{"formula": "HfN", "sg": "#225", "case": "Rh impurity, rich limits from the elemental reference phases or the onset of spontaneous vacancy formation, neglecting secondary compound phases", "xc": "PBEsol on r2SCAN geometries", "remark": "the same calculation in r2SCAN missed its lab check", "activation energy for Hf-vacancy-mediated diffusion at equilibrium under Hf-rich conditions, referenced to the most stable site [eV]": 5.66, "Q (V_N mechanism, equilibrium, Hf-rich, from the most stable site) [eV]": 3.30, "Q (V_Hf mechanism, equilibrium, N-rich, from the most stable site) [eV]": 2.87, "activation energy for N-vacancy-mediated diffusion at equilibrium under N-rich conditions, referenced to the most stable site [eV]": 8.10}